Simulation summary

formula & symmetry & system & method & remark & result \\
\hline
(11-20) HfZrCTe surface & P-3m1, #164 & 5.2-Å-thick slab & rev-vdW-DF2 & - & work function 4.16 eV \\
Zr4Co7Ge3Si3 & R3m, #160 & V_Co (q = 0) defect (6-fold site), supercell size: 34 atoms & DFT-LDA & doubtful: the average over energy may be far from the value at the Fermi level itself, and can even change the other way & density of states within about 0.4 eV of the Fermi level 0.544 states/eV per atom \\
(11-20) Pt3Ni4 surface & R3m, #160 & 6.6-Å-thick slab & WC & - & net moment 0.56 μB per atom \\
Ti2Sn & P63/mmc, #194 & Fe_Sn defect, 1 of 12 replaced & r2SCAN meta-GGA & - & substitution energy 1.41 eV \\